Simulation summary

crystal & symmetry & case & functional & remark & γ_surf [J/m²] \\
\hline
BaGeAs & P-6m2, no. 187 & (11-20) face, 4.6 Å thick & MACE-MPA-0 (machine-learned potential) & - & 0.35 \\
SrGaSi & P-6m2, no. 187 & (11-20) face, 4.2 Å thick & HSE12s & doubtful: it includes the strain energy of another functional's geometry & 0.92 \\
Ge2SnTe4 & C2/m, no. 12 & (110) face, 3.9 Å thick & HSE & doubtful: it includes the strain energy of another functional's geometry & 0.21 \\
CsAuTe & Pmma, no. 51 & (001) face, 7.3 Å thick & r²SCAN & - & 0.10 \\
V3Cr4 & R3m & (11-20) surface, 10.1 Å film & SevenNet-l3i5 (machine-learned potential) & - & 3.09 \\
Mg2ScPd2 & P-3m1, no. 164 & (10-10) face, 11.7 Å thick & GGA-PBEsol & - & 1.33 \\
Sr2Cu3O5 & Cmmm, no. 65 & (100) face, 5.8 Å thick & r²SCAN & - & 1.03 \\
Pb3SSeTe & C2/m, no. 12 & (100) face, 19.5 Å thick & LDA & doubtful: it includes the strain energy of another functional's geometry & 0.55 \\
Ca2MoO5 & C2, no. 5 & (100) face, 4.3 Å thick & LAK & doubtful: it includes the strain energy of another functional's geometry & 1.50 \\
Ru5Rh & R32 & (10-10) surface, 8.1 Å film & GGA-PBEsol & - & 3.74 \\
Rb2TiCl4Br2 & I4/mmm, no. 139 & (101) face, 11.7 Å thick & HISS & doubtful: it includes the strain energy of another functional's geometry & 0.06 \\
Pd8AuIn2 & Immm & (001) surface, 6.0 Å film & PET-OMat-S (machine-learned potential) & - & 1.32 \\
Y2ZnAl & Fm-3m, no. 225 & (110) face, 7.5 Å thick & SevenNet-0 (machine-learned potential) & - & 0.89 \\
Nd2Cu2Cd & Cmmm, no. 65 & (110) face, 4.0 Å thick & GGA-PBEsol & - & 1.13 \\
BaSn2Te3 & Pmc21 & (110) surface, 12.3 Å film & HSE & - & 0.31 \\
BeSiSb2 & I-42d, no. 122 & (110) face, 12.3 Å thick & GGA-PBEsol & - & 0.85 \\
Ta3W2Mo & P3m1, no. 156 & (11-20) face, 6.8 Å thick & EAM (force field) & - & 2.23 \\
CdS & P42/mnm, no. 136 & (100) face, 10.6 Å thick & HSE & - & 0.27 \\
Pd3Te2 & Cmcm, no. 63 & (110) face, 11.1 Å thick & LDA & doubtful: it includes the strain energy of another functional's geometry & 1.01 \\
Ti5Ge & Cmmm, no. 65 & (010) face, 12.7 Å thick & GGA-PBEsol & - & 2.14 \\
TiNbMo4Ru2 & R-3m, no. 166 & (10-10) face, 3.8 Å thick & GGA-PBEsol & - & 2.75 \\
CaLaAgTe3 & P21/m, no. 11 & (110) face, 7.7 Å thick & HSE & doubtful: it includes the strain energy of another functional's geometry & 0.49 \\
In2GaP2As & I-4m2, no. 119 & (100) face, 4.1 Å thick & HSE & - & 0.50 \\
Ag2GaAl6 & C2/m, no. 12 & (100) face, 12.7 Å thick & r2SCAN-L & doubtful: it includes the strain energy of another functional's geometry & 0.92 \\
ordered Mg0.5Zn0.5La & Fm-3m, no. 225 & (110) face, 5.4 Å thick & HSE & doubtful: it includes the strain energy of another functional's geometry & 0.84 \\
Zr4NiGa & P4/mcc, no. 124 & (101) face, 4.1 Å thick & HSE & doubtful: it includes the strain energy of another functional's geometry & 1.75 \\
Ba3RhC3N3 & P63/m, no. 176 & (0001) face, 11.5 Å thick & r²SCAN & - & 0.58 \\
Ga4NPAs2 & I-42m, no. 121 & (100) face, 5.3 Å thick & GGA-PBEsol & - & 0.99 \\
V2Mo3Cr4 & P-3m1 & (10-10) surface, 3.6 Å film & r2SCAN+rVV10 & - & 3.51 \\
VMo3 & Fm-3m & (110) surface, 6.5 Å film & LDA & doubtful: it includes the strain energy of another functional's geometry & 3.51 \\
ScPd3Au3 & R-3 & (0001) surface, 9.3 Å film & r²SCAN & - & 1.14 \\
NbFeNiGa & I-4m2, no. 119 & (100) face, 5.8 Å thick & HSE & doubtful: it includes the strain energy of another functional's geometry & 2.72 \\